Calculated properties

Calculations on the reaction HfCl4 → HfCl3* + Cl* at a full inhibitor layer of (dimethylamino)dimethyl(octyl)silane (bound by SiMe2(nOct)(NMe2) → SiC12H28N* + ½ H2; 1.3 per nm²), less one molecule per cell, on pristine Cu(111) (slab cell with a surface area of 1.48 nm²) with rev-vdW-DF2//r²SCAN+rVV10 (remark: not checked against measurements) yield a transition-state energy (relative to the separated reactants) of -0.97 eV, an activation barrier (from the adsorbed state) of 0.21 eV, a shift of the transition-state energy by the inhibitor (inhibited less uninhibited surface, each at its best site) of -0.34 eV and a reaction energy (from the separated reactants to the adsorbed products) of -0.99 eV.

With HSE06-D3(BJ)//r²SCAN+rVV10, we obtain for the reaction RuEt(CO)2* + H2 → RuH(CO)2* + C2H6 on methylated amorphous SiO2 (a model of SiOCH), with 2.8 Si-CH3 and 1.4 OH per nm², carrying the product of O-H* + RuCpEt(CO)2 → O-RuEt(CO)2* + CpH (slab cell with a surface area of 1.45 nm²) (remark: not checked against measurements; one patch of a glass that a learned potential made; the slab may have a lower form) a transition-state energy (relative to the separated reactants) of 0.02 eV, a reaction energy (from the separated reactants to the adsorbed products) of -1.10 eV, a reaction energy (from the separated reactants to the separated products) of -0.81 eV and a desorption energy of the gaseous product of 0.29 eV.